AM05 predicts that the iridium zinc boride Ir2ZnB2 [I4/mmm] (remark: doubtful: it includes the strain energy of another functional's geometry) has an E_f of -0.31 eV per atom.

PBE predicts that TaPbSbO6 [F-43m] has a computed smallest valence-to-conduction band gap at the same k-point of 2.669 eV.

GW (G0W0@PBE) gives K3HI2 [P4/mmm] (on the lattice of Rb3HI2) a computed smallest valence-to-conduction band gap at the same k-point of 5.630 eV.

PBE predicts that PtCu2Al [Cmmm] (on the lattice of NiCu2Al) has a density of states N(E) averaged over approximately EF ± 0.2 eV of 0.353 states/eV per atom and a Fermi-surface average of vF of 7.048 10⁵ m/s.